Calculated properties

1. (0001) surface of β-Si3N4 bearing 6.0 NH2 and 6.0 NH per square nanometer, band of the bend of CH bonded to two C (the 9th highest in wavenumber of 9 such; one mode per cell) at the reacting site after the step N-H* + SiPh(OMe)3 → N-SiPh(OMe)2* + MeOH, cell covering 1.5 square nanometres: DFT-PBEsol (remark: such values missed their lab check in r2SCAN+rVV10; the product may have lower forms) ω_harm 695 1/cm
2. α-cristobalite SiO2(101) with 4.9 single silanols per nm², band of the O-H stretch of weakly hydrogen-bonded OH bonded to Si (mixed with the O-H stretch of hydrogen-bonded OH bonded to Hf; one mode per cell) at the reacting site after the step O-HfBr3* + H2O → O-HfBr2(OH)* + HBr (earlier: HfBr4 binds at O-H and loses Br as HBr), 1.6 nm² cell: r2SCAN+rVV10 (remark: such values missed their lab check in r2SCAN+rVV10; the product may have lower forms) ω_harm 3663 1/cm, harmonic wavenumber after deuteration (H → D) 2669 1/cm
3. amorphous InGaZnO4 with 6.9 OH/nm², band of the symmetric Si-O stretch of O bonded to Ga and Si (mixed with the Ga-O stretch of O bonded to Ga and Si; one mode per cell) at the reacting site after the step O-H* + O-SiH2(NEt2)* → (O)2SiH2* + HNEt2 (earlier: SiH2(NEt2)2 binds at O-H and loses NEt2 as HNEt2), cell covering 1.2 square nanometres: r2SCAN+rVV10 (remark: such values missed their lab check in r2SCAN+rVV10; one small patch, and a learned potential made the glass; the product may have lower forms) ω_harm 957 1/cm, harmonic wavenumber after deuteration (H → D) 954 1/cm
4. HfO2 in Pca21, C on O's site next to a vacancy of O, charge -4, at a 3-fold site of O, C1 symmetry, local vibrational mode: the only one, mainly a stretch of Hf-C: PBEsol at r2SCAN's lattice (remark: its lab check passed, but had no case like this) harmonic vibrational wavenumber 829 1/cm
5. wurtzite GaN in P6_3mc, (Be_Ga–P_N) defect complex, charge 0, Cs symmetry, local vibrational mode: the 3rd highest of 6, mostly of atoms other than the defect's Be, in a phonon gap: RPBE at r2SCAN's lattice (remark: its lab check passed, but had no case like this) harmonic vibrational wavenumber 438 1/cm
6. (2×1)-O on Mo(110), 0.5 ML, threefold hollow adsorption, band of the up-and-down vibration of H bonded to three Mo (mixed with the in-plane vibration of H bonded to three Mo; one mode per cell) at the reacting site after the step H2S → SH* + H* (H2S dissociates at a bond to H), cell covering 1.1 square nanometres: DFT-PBEsol (remark: such values missed their lab check in r2SCAN+rVV10; the product may have lower forms) ω_harm 1337 1/cm
7. hydroxylated α-Al2O3(0001) slab bearing 15.3 bridging OH per square nanometer of surface, loss peak (mostly the O-H stretch of hydrogen-bonded OH bonded to two Al) in the infrared difference spectrum (after less before, reacting groups only, field normal to the surface, 20 cm-1 line width) of the step O-SiMe3* + AlMe3 → O-AlMe2* + SiMe4 (earlier: SiMe3(NMe2) binds at O-H and loses NMe2 as HNMe2), cell covering 1.4 square nanometres: r2SCAN+rVV10 (remark: such values missed their lab check in r2SCAN+rVV10; the product may have lower forms) ω_harm 3861 1/cm
8. diamond-cubic Ge, (Si_Ge–Si_Ge) defect complex, at the measured lattice, charge 0, D3d symmetry, local vibrational mode: the 2nd highest of 3, shared by the defect's Si and Si, 2-fold degenerate: DFT-r2SCAN harmonic vibrational wavenumber 390 1/cm, harmonic wavenumber for a supercell of 64 lattice sites with single-k-point sampling 382 1/cm, harmonic LVM frequency (²⁸Si → ³⁰Si at both defect Si atoms) 380 1/cm